Computed values

r2SCAN, contact part predicts that FeB₂ (Pnma) (element: Fe) has a contact hyperfine field at Fe of 0.00 T.